Calculated properties

PET-OMat-S (machine-learned potential) run on K2ScTlCl6 (potassium scandium thallium chloride) [R3, No. 146], R3 ordering, 20% unlike pairs finished: energy relative to the R3 order with 100% unlike pairs = -0.903 meV/atom
HSE run on Mg2RuFeO6 (magnesium ruthenium iron oxide) [R3, No. 146], R3 ordering, 23% unlike pairs (remark: doubtful: it includes the strain energy of another functional's geometry) finished: energy relative to the R3 order with 100% unlike pairs = -76.17 meV/atom
SOGGA11 run on CdCr2VO6 (cadmium chromium vanadium oxide) [R3, No. 146], R3 ordering, 12% unlike pairs (remark: doubtful: it includes the strain energy of another functional's geometry) finished: energy relative to the R3 order with 100% unlike pairs = 2.253 meV/atom
RPA@r2SCAN run on NaLiTa2O6 (sodium lithium tantalum oxide) [R3, No. 146], R3 ordering, 46% unlike pairs finished: energy relative to the R3 order with 100% unlike pairs = 35.67 meV/atom
r²SCAN run on Mg2AgO6I [R3, No. 146], R3 ordering, 25% unlike pairs finished: energy relative to the R3 order with 100% unlike pairs = 41.27 meV/atom
r²SCAN run on LiNaPb2Cl6 [R3], R3 order with 12% unlike pairs finished: energy relative to the R3 order with 100% unlike pairs = 32.95 meV/atom
optPBE-vdW run on FeBi2PbO6 (iron bismuth lead oxide) [R3, No. 146], R3 ordering, 42% unlike pairs (remark: doubtful: it includes the strain energy of another functional's geometry) finished: energy relative to the R3 order with 100% unlike pairs = -17.91 meV/atom
HSE run on LiSc2BiO6 (lithium scandium bismuth oxide) [R3, No. 146], R3 ordering, 25% unlike pairs finished: energy relative to the R3 order with 100% unlike pairs = -12.53 meV/atom
RPA@r2SCAN run on NiGaSi2O6 [R3, No. 146], R3 ordering, 46% unlike pairs (remark: doubtful: a label or description may not fit the structure that was computed) finished: energy relative to the R3 order with 100% unlike pairs = -84.85 meV/atom
PET-MAD-S 1.6 (machine-learned potential) run on KYIn2Cl6 (potassium yttrium indium chloride) [R3, No. 146], R3 ordering, 60% unlike pairs (remark: doubtful: a label or description may not fit the structure that was computed) finished: energy relative to the R3 order with 100% unlike pairs = 3.607 meV/atom
GGA-PBEsol run on NaLu2NbO6 (sodium lutetium niobium oxide) [R3, No. 146], R3 ordering, 25% unlike pairs finished: energy relative to the R3 order with 100% unlike pairs = 13.69 meV/atom